First-principles data

TiFeAsSe2 (No. 12)
functional: r2SCAN+rVV10
heat of formation: -0.69 eV atom⁻¹

InCuBaF7 (No. 15)
functional: r2SCAN+U
stabilisation energy of spiral magnetic order with respect to the lowest-energy collinear order: 0.0 meV per magnetic atom
canting angle from collinear alignment of the spin spiral's closest spins that rotate relative to each other: 0.00 °
turn angle per unit length of the magnetic spiral: 0 ° per nm

Al5Be20Co4V (No. 82)
functional: r2SCAN meta-GGA
bulk elastic modulus: 153 GPa

LuSrRbTeO6 (No. 216)
functional: r2SCAN meta-GGA
shear modulus G: 86.6 GPa
Young's modulus: 217 GPa

HfPtTeSe6 (No. 156)
functional: r2SCAN+rVV10
magnetic moment per atom: 0.00 μ_B/atom

Zr3Sb2S8 (R-3m)
functional: HSE06+D3
crystallographic density Dx: 4.33 g/cm³

Ba3Ni3As4 (C2/c)
functional: r2SCAN meta-GGA
magnetic moment per atom: 0.00 μ_B/atom

HfGdLiO4 (No. 62)
functional: r2SCAN+rVV10
heat of formation: -3.49 eV atom⁻¹

Ir5BaB3 (No. 15)
functional: r2SCAN meta-GGA
mean atomic volume: 15.6 Å³ per atom

AlMnSi (No. 107)
functional: r2SCAN meta-GGA
crystallographic density Dx: 5.08 g/cm³
formation energy with respect to competing phases: 37 meV atom⁻¹
atomization energy per atom: 4.11 eV atom⁻¹
total DOS at the Fermi energy: 0.11 per eV per atom

O2Al2F7 (No. 2)
functional: r2SCAN+rVV10
mean atomic volume: 11.0 Å³ per atom

Ru2MnSe5 (No. 36)
functional: r2SCAN+rVV10
heat of formation: -0.59 eV atom⁻¹